First-principles data

Calculations on the (010) surface of Ca5ZnO6 (C2/m) (5.0 Å film) with LDA yield an EA of 2.2 eV. Calculations on a 2D sheet of YTeBr (Pmmn) (2 layers) with HSE03 yield an EA of 3.9 eV. Calculations on a 2D sheet of Y2CI2 (R-3m) (1 layer) with rVV10 yield an EA of 4.7 eV. With r²SCAN+rVV10+SOC, we obtain for a sheet of MoSeTe (Imm2) (2 layers) an EA of 4.0 eV. Calculations on a neutral iodine-site vacancy (2-fold site) in a sheet of YI3 (32-atom cell) with LDA yield an EA of 4.1 eV. With PBEsol, we obtain for the (11-20) surface of InAl2P2Sb (P3m1) (4.1 Å film) an EA of 3.8 eV. With rVV10, we obtain for a 2D sheet of CrSeI (Pmmn) (2 layers) an EA of 5.3 eV. With PBEsol, we obtain for a 2D sheet of HgI2 an EA of 4.4 eV. With PBEsol, we obtain for the (100) surface of Na3LiWO5 (P-1) (10.4 Å film) an EA of 0.8 eV. Calculations on the (11-20) surface of PbTe (P63/mmc) (11.2 Å film) with r2SCAN yield an EA of 4.3 eV. As measured, PbTe (Fm-3m) has an electron affinity of 4.6 eV. With HSE06, we obtain for the (100) surface of Zn3Sb2 (P-1) (8.4 Å film) an EA of 3.7 eV. Calculations on a 2D sheet of BiInS (C2/m) (1 layer) with r²SCAN+D3(BJ)+SOC yield an EA of 3.5 eV. With HSEsol+SOC, we obtain for the (11-20) surface of GaBiTeO6 (P312) (10.4 Å film) an EA of 4.5 eV. Calculations on the (11-20) surface of NiPdF6 (R-3) (7.4 Å film) with HSE06 yield an EA of 7.2 eV. With TPSS, we obtain for a neutral S vacancy (4-fold site) in a sheet of Sn2S3 (30-atom cell) an EA of 4.6 eV. Calculations on the (100) surface of MgBa2As2 (Cmc21) (4.5 Å film) with r2SCAN yield an EA of 1.2 eV. Calculations on the (11-20) surface of NiAs-type BaO (P63/mmc) (11.2 Å film) with HSEsol yield an EA of 0.6 eV. Experiment gives BaO (Fm-3m) an electron affinity of 0.57 eV. With LAK, we obtain for the (001) surface of Al2MoO6 (P42/mnm) (17.1 Å film) an EA of 3.8 eV. With r²SCAN+rVV10, we obtain for a 2D sheet of ScSbSe3 (R3m) (1 layer) (remark: doubtful) an EA of 5.2 eV. Calculations on the (100) surface of Cd5Se4Te (I-4) (9.7 Å film) with r2SCAN yield an EA of 4.4 eV. With r2SCAN, we obtain for the (010) surface of Y2Ba2O5 (C2/m) (8.5 Å film) an EA of 0.7 eV. Calculations on the (010) surface of PtGeTe (Pca21) (18.9 Å film) with HISS yield an EA of 5.1 eV. Calculations on the (100) surface of Al2SrTe4 (I422) (16.4 Å film) with TASK yield an EA of 2.8 eV. With HSE12s, we obtain for a 2D sheet of Sc2CF2 (P-3m1) (1 layer) an EA of 3.4 eV.